Computed values

| formula | symmetry | case | functional | remark | result |
|---|---|---|---|---|---|
| monoclinic ZnHgCd2Te4 | Cm, no. 8 | - | r2SCAN+D4 | - | theoretical band gap 0.7 eV |
| C54 TiGe2 | Fddd | -0.5% biaxial strain in the (001) plane | HSE03 | - | D(E) averaged from about 0.2 eV below to about 0.2 eV above E_F 0.301 states/eV per atom; strain energy 0.500 meV atom⁻¹; mean in-plane stress σ_∥ (positive = tensile) -1.035 GPa |
| trigonal Ag2KRbSe2 | P-3m1, no. 164 | - | GGA-PBEsol | - | single-crystal elastic constant C44 13.71 GPa; Poisson's ratio ν_H in the Hill approximation 0.269; longitudinal sound speed in the polycrystalline material 3.335 km s⁻¹; polycrystalline transverse sound velocity 1.876 km s⁻¹; θ_D from elastic constants 205.3 K |
| tetragonal Ga4As2PSb | I-4, no. 82 | - | PET-OMAD-S+D3(BJ) (machine-learned potential) | - | lowest optical-branch frequency at the BZ center (negative for an imaginary mode) 71.48 cm-1 |
| tetragonal PdHf5 | P4/mmm, no. 123 | - | vdW-DF3-opt1 | - | E_form -0.2 eV per atom |
| hexagonal InPtZr | P-62m, no. 189 | - | r²SCAN | - | single-crystal elastic constant C33 191.3 GPa; single-crystal elastic constant C44 83.51 GPa; Poisson's ratio ν_H in the Hill approximation 0.309; longitudinal sound speed in the polycrystalline material 4.630 km s⁻¹; polycrystalline transverse sound velocity 2.434 km s⁻¹; θ_D from elastic constants 300.7 K |
| monoclinic PbGa2HgCl4 | C2/m, no. 12 | - | GGA-PBEsol | - | cell volume per atom 26 A^3/atom |
| rhombohedral Ca2SbBr | R-3m, no. 166 | - | GGA-PBEsol | doubtful | ε_s 17 |
| cubic BiHgBaNa | F-43m, no. 216 | - | WC | - | cell volume per atom 32 A^3/atom |
| tetragonal Li2Sc2Sr3O5Se2 | I4/mmm, no. 139 | - | MACE-MPA-0 (machine-learned potential) | without LO-TO splitting | ω_max(Γ) 698 cm-1 |
| cubic AuBa2P | Fm-3m, no. 225 | +1.5% (111) biaxial strain, out-of-plane dimension fixed | HISS+SOC | - | theoretical band gap 1.1 eV |
| orthorhombic ZnCaBaAs2 | Cmc21, no. 36 | - | GGA-PBEsol | - | E_form -1.0 eV per atom |
| triclinic AgGeSiAsP2 | P1, no. 1 | - | HSE | - | E_form -0.1 eV per atom |
| orthorhombic AuNa2KSe2 | Pnnm, no. 58 | - | N12 | without LO-TO splitting | ω_max(Γ) 234 cm-1 |
| trigonal CGeSi4 | P3m1, no. 156 | - | PET-OMAD-S (machine-learned potential) | - | bulk elastic modulus 99 GPa |
| ZrPtGe | P-6m2 | - | HSE | doubtful: it includes the strain energy of another functional's geometry | structural energy difference relative to the F-43m form 121.0 meV atom⁻¹ |
| tetragonal TaLaGe | P4/nmm, no. 129 | - | GGA-PBEsol | - | single-crystal elastic constant C33 113.2 GPa; single-crystal elastic constant C44 14.41 GPa; unscreened plasma energy averaged over polarisation directions 2.940 eV; bare in-plane plasma frequency ω_p,ab 3.251 eV; c-axis unscreened plasma energy 2.189 eV; orientationally averaged ρλ figure of merit 21.46 10⁻¹⁶ Ω m² |
| monoclinic H2HgF4 | C2/m, no. 12 | at a pressure of 1.5 GPa | optB88-vdW | - | cell volume per atom 11 A^3/atom |
| rhombohedral SnSc2Sb | R-3m, no. 166 | - | r²SCAN | - | lowest optical-branch frequency at the BZ center (negative for an imaginary mode) 108.1 cm-1 |
| trigonal TiWSe3Te | P3m1, no. 156 | - | rev-vdW-DF2 | - | D(E) averaged from about 0.4 eV below to about 0.4 eV above E_F 0.417 states/eV per atom |
| tetragonal SrGe2Bi | P4/mmm, no. 123 | - | vdW-DF3-opt1 | - | E_form -0.3 eV per atom |
| VCu3 | Fm-3m | - | GGA-PBEsol | - | D(E) averaged from about 0.2 eV below to about 0.2 eV above E_F 0.550 states/eV per atom; mean Fermi speed 2.807 10⁵ m/s; shear modulus (VRH average) 59.93 GPa; Young's modulus E in the Hill approximation 162.1 GPa; Poisson's ratio ν_H in the Hill approximation 0.352 |
| Ti3B4 | Immm | - | SevenNet-l3i5 (machine-learned potential) | - | cell volume per atom 10 A^3/atom |
| rhombohedral SnAu2Sb | R-3m, no. 166 | (11-20) plane strained biaxially by +0.75% | HSE | - | lowest optical-branch frequency at the BZ center (negative for an imaginary mode) 73.92 cm-1 |